Calculated properties

Y3Zr2Sb3 (space group P63/mcm)
functional: r2SCAN+rVV10
average atomic basin volume of yttrium from Bader analysis: 20.0 Å^3
average atomic basin volume of zirconium from Bader analysis: 18.4 Å^3
average atomic basin volume of antimony from Bader analysis: 34.4 Å^3

MnRuZn2 (space group I4/mmm, tetragonal)
functional: DFT (r2SCAN)
11 component of the elastic stiffness tensor in Voigt notation: 181 GPa
12 component of the elastic stiffness tensor in Voigt notation: 140 GPa
13 component of the elastic stiffness tensor in Voigt notation: 126 GPa
33 component of the elastic stiffness tensor in Voigt notation: 189 GPa
44 component of the elastic stiffness tensor in Voigt notation: 104 GPa
66 component of the elastic stiffness tensor in Voigt notation: 112 GPa

CdGe5Br12 (space group C2/m, monoclinic)
functional: hybrid DFT (HSE06)
computed SOC-corrected band gap: 3.00 eV

AgCuAl2Te4 (space group I-4, tetragonal)
functional: r2SCAN+rVV10
11 component of the elastic stiffness tensor in Voigt notation: 73.1 GPa
12 component of the elastic stiffness tensor in Voigt notation: 43.9 GPa
13 component of the elastic stiffness tensor in Voigt notation: 45.8 GPa
33 component of the elastic stiffness tensor in Voigt notation: 72.0 GPa
44 component of the elastic stiffness tensor in Voigt notation: 28.9 GPa
66 component of the elastic stiffness tensor in Voigt notation: 29.3 GPa

BaPdAuIn (space group R3m, rhombohedral)
functional: DFT (r2SCAN)
Im ε_inter at ħω = 3 eV: 5.7
Im ε_inter at ħω = 5 eV: 4.5

Sc2CuSi (space group Amm2, orthorhombic)
functional: DFT (r2SCAN)
average atomic basin volume of scandium from Bader analysis: 12.0 Å^3
average atomic basin volume of copper from Bader analysis: 23.1 Å^3
average atomic basin volume of silicon from Bader analysis: 26.0 Å^3

LaMgPd2Ge2 (space group P-3m1, trigonal)
functional: DFT (r2SCAN)
reflectivity (450 nm): 37 %
reflectivity (550 nm): 36 %
reflectivity (633 nm): 41 %
reflectivity (650 nm): 46 %

TeO2 (tellurium dioxide) (space group Fdd2, orthorhombic)
functional: DFT (r2SCAN)
mean Bader effective charge QB of Te: 2.41 e
mean Bader effective charge QB of O: -1.20 e